First-principles data

When Sc2NbGaC (No. 123) is calculated with SCAN (remark: doubtful: it includes the strain energy of another functional's geometry), the formation energy from the elements is -0.60 eV/atom. We ran r2SCAN+D3(BJ) on LiCaZn4Ga2Al2 (No. 21) and found that its formation energy from the elements is -0.19 eV/atom. We ran PET-OMat-S (machine-learned potential) on Ta3Si4 (No. 139) and found that its formation energy from the elements is -0.34 eV/atom. When Hf2RuRh (P4/mmm) is calculated with RPA@r2SCAN (remark: doubtful: it includes the strain energy of another functional's geometry), the formation energy from the elements is -0.82 eV/atom. We ran PET-OMAD-S (machine-learned potential) on VMo2N3 (R32) and found that its formation energy from the elements is -0.86 eV/atom. We ran MACE-MPA-0 (machine-learned potential) on Pt2Co3 (R-3m) and found that its formation energy from the elements is -0.01 eV/atom. When Ca6Al2O (No. 12) is calculated with r2SCAN, the formation energy from the elements is -0.79 eV/atom. When Li5HF4 (No. 166) is calculated with PET-MAD-S 1.6 (machine-learned potential), the formation energy from the elements is -2.65 eV/atom. We ran optB88-vdW on Ti2AlC (No. 160) (remark: doubtful: it includes the strain energy of another functional's geometry) and found that its formation energy from the elements is -0.78 eV/atom. We ran PET-OMat-S (machine-learned potential) on TiCoCuAl (No. 47) and found that its formation energy from the elements is -0.33 eV/atom. We ran LDA on SrCAs2 (No. 166) and found that its formation energy from the elements is 0.31 eV/atom. We ran TPSS on HgInSe (No. 187) (remark: doubtful: it includes the strain energy of another functional's geometry) and found that its formation energy from the elements is -0.23 eV/atom. We ran PET-MAD-S 1.6+D3(BJ) (machine-learned potential) on NaLi2TlI4 (Cmmm) and found that its formation energy from the elements is -1.38 eV/atom. When AgScO2 (No. 194) is calculated with BEEF-vdW, the formation energy from the elements is -2.35 eV/atom. We ran SOGGA11 on Mg3CdCu2 (No. 123) and found that its formation energy from the elements is -0.11 eV/atom. When ScAgAl (No. 187) is calculated with HSE06, the formation energy from the elements is -0.41 eV/atom. We ran SevenNet-0 (machine-learned potential) on Sc7InO12 (Pm) and found that its formation energy from the elements is -3.18 eV/atom. We ran PET-OMat-S (machine-learned potential) on ScZrRuCo (No. 216) and found that its formation energy from the elements is -0.50 eV/atom. When BaSr2GaO (No. 123) is calculated with SevenNet-0 (machine-learned potential), the formation energy from the elements is -1.29 eV/atom. We ran rSCAN on Mo3Pd (No. 223) and found that its formation energy from the elements is 0.10 eV/atom. We ran r2SCAN+rVV10 on Bi2ScInO (P4/mmm) and found that its formation energy from the elements is -0.76 eV/atom. When K2HSBr (P21/m) is calculated with r2SCAN, the formation energy from the elements is -1.38 eV/atom. We ran PET-OMat-S (machine-learned potential) on Ti4Ru3Cu (No. 47) and found that its formation energy from the elements is -0.56 eV/atom. We ran PBEsol on HgSbP (No. 156) and found that its formation energy from the elements is 0.09 eV/atom. We ran r2SCAN on CsNaGe2F6 (No. 6) and found that its formation energy from the elements is -2.57 eV/atom. When LaAgGa2Al (No. 44) is calculated with optB88-vdW (remark: doubtful: it includes the strain energy of another functional's geometry), the formation energy from the elements is -0.47 eV/atom. We ran PBEsol on Zn4Al3GaP4O4 (P1) and found that its formation energy from the elements is -1.02 eV/atom. We ran PET-OMAD-S (machine-learned potential) on Rb2SnCd2Te4 (No. 12) and found that its formation energy from the elements is -0.61 eV/atom. When Cs2PbZn2O4 (No. 12) is calculated with PBEsol, the formation energy from the elements is -1.25 eV/atom. We ran AM05 on AgCa2GaSe4 (No. 121) (remark: doubtful: it includes the strain energy of another functional's geometry) and found that its formation energy from the elements is -1.03 eV/atom. We ran r2SCAN on tetragonal YNbO4 (I41/a) and found that its formation energy from the elements is -3.47 eV/atom. We ran optB88-vdW on Ag2Cu3 (No. 166) and found that its formation energy from the elements is 0.16 eV/atom.